{"compound": "In5AlP3Sb3", "space_group": "Amm2", "method": "AM05", "DOS within ~0.4 eV of E_F [states/eV per atom]": 0.361}
{"compound": "Cr₁₀WRe", "space_group": "#2", "system": "+1% biaxial strain in the (001) plane", "method": "HSEsol", "DOS within ~0.4 eV of E_F [states/eV per atom]": 0.492, "strain energy E_s [meV atom⁻¹]": 4.377, "mean in-plane normal stress in the tension-positive convention [GPa]": 5.783}
{"compound": "Ni₉Nb₄Ti₂", "space_group": "#12", "method": "DFT-HSE06", "DOS within ~0.4 eV of E_F [states/eV per atom]": 0.646}
{"compound": "In₅AgAuPd₅", "space_group": "#8", "method": "WC", "DOS within ~0.4 eV of E_F [states/eV per atom]": 0.381}